Calculated properties

When the band of the O-H stretch of weakly hydrogen-bonded OH bonded to Si (the higher in wavenumber of 2 such; 2 modes per cell) at the reacting site before the step O-H* + SiMe3(NMe2) → O-SiMe3* + HNMe2 on low-cristobalite SiO₂(101) (single-silanol coverage: 4.9 nm⁻²) (1.6 nm² cell) is calculated with DFT (PBEsol) (remark: not checked against measurements; rough, from few k-points), the IIR per cell (in-plane, x + y) is 790 km/mol.